Calculated properties

Si₀.₅Ge₀.₅(100)-(2×1) with one H per dimer atom, etch step (*Si)GeF3 + HF(g) → *SiH + GeF4(g) (HF breaking the last Ge-Si back bond; once the site has reacted with 2 HF), site with one Ge atom initially bonded to three F (1.72, 1.74, 1.74 Å) and one Si (2.39 Å), 1.22 nm² surface cell / transition-state theory on ωB97M-V//r2SCAN+rVV10 (remark: r2SCAN+rVV10 missed its lab check on barriers; a lower path may exist; one random arrangement of the alloy) / common logarithm of the reaction frequency per free site in s⁻¹ at 25 °C, gas supplied at 1 Torr -28.7 / common logarithm of the reaction frequency per free site in s⁻¹ at 250 °C, gas supplied at 1 Torr -15.3 / common logarithm of the reaction frequency per free site in s⁻¹ at 600 °C, gas supplied at 1 Torr -8.0 / log10 of the surface reaction rate constant in s⁻¹ at 25 °C, from the adsorbed state -24.8 / log10 of the surface reaction rate constant in s⁻¹ at 250 °C, from the adsorbed state -9.0 / log10 of the surface reaction rate constant in s⁻¹ at 600 °C, from the adsorbed state -0.6
amorphous SiO₂ with an OH coverage of 4.1 nm⁻², etch step (*O)3Si(OH) + HF(g) → (*O)3SiF + H2O(g) (HF replacing OH, with a neighbouring group of the surface as the proton's relay), 1.45 nm² cell, Si site starting with 1.59, 1.61, 1.64 and 1.65 Å bonds to O / transition-state theory on rev-vdW-DF2//r2SCAN+rVV10 (remark: r2SCAN+rVV10 missed its lab check on barriers; one patch of a glass that a learned potential made; one site of one small amorphous model; the surface is metastable, as it has a lower form) / common logarithm of the reaction frequency per free site in s⁻¹ at 250 °C, gas supplied at 1 Torr 1.9 / common logarithm of the reaction frequency per free site in s⁻¹ at 600 °C, gas supplied at 1 Torr 1.8 / log10 of the surface reaction rate constant in s⁻¹ at 25 °C, from the adsorbed state -0.1 / log10 of the surface reaction rate constant in s⁻¹ at 250 °C, from the adsorbed state 4.8 / log10 of the surface reaction rate constant in s⁻¹ at 600 °C, from the adsorbed state 7.4
fluorinated monoclinic ZrO₂(1̄11) surface at a F coverage of 18.0 nm⁻², ligand transfer F* + SiCl2(CH3)2 → Cl* + SiFCl(CH3)2, which hands Cl to a top Zr atom (originally bonded to 5 F and 3 O), surface area of 1.33 nm² per cell / transition-state theory on ωB97M-V//r2SCAN+rVV10 (remark: r2SCAN+rVV10 missed its lab check on barriers; the products lie above the transition state; the starting site has a lower form; the surface is metastable, as it has a lower form) / common logarithm of the reaction frequency per free site in s⁻¹ at 150 °C, gas supplied at 1 Torr -6.9 / common logarithm of the reaction frequency per free site in s⁻¹ at 250 °C, gas supplied at 1 Torr -5.6 / common logarithm of the reaction frequency per free site in s⁻¹ at 350 °C, gas supplied at 1 Torr -4.6 / log10 of the surface reaction rate constant in s⁻¹ at 150 °C, from the adsorbed state -1.8 / log10 of the surface reaction rate constant in s⁻¹ at 250 °C, from the adsorbed state 0.7 / log10 of the surface reaction rate constant in s⁻¹ at 350 °C, from the adsorbed state 2.4
Si(110) with H termination away from the reaction site, reaction SiH3Cl(g) → SiH3* + Cl* (dissociative adsorption) at two bonded surface atoms (bare Si and bare Si), A = 1.25 nm² per surface cell / transition-state theory on HSE06-D3(BJ)//r2SCAN+rVV10 with a CCSD(T) cluster correction (remark: r2SCAN+rVV10 missed its lab check on barriers) / log10 of the number of barrier crossings per second per free site from the gas at 1 Torr, 400 °C 2.4 / log10 of the number of barrier crossings per second per free site from the gas at 1 Torr, 600 °C 2.3 / log10 of the number of barrier crossings per second per free site from the gas at 1 Torr, 800 °C 2.2 / log10 of the number of barrier crossings per second per free site from the gas at 1 Torr, 1000 °C 2.2 / log10 of the surface reaction rate constant in s⁻¹, starting from the adsorbed state, at 400 °C 10.2 / log10 of the surface reaction rate constant in s⁻¹, starting from the adsorbed state, at 600 °C 10.6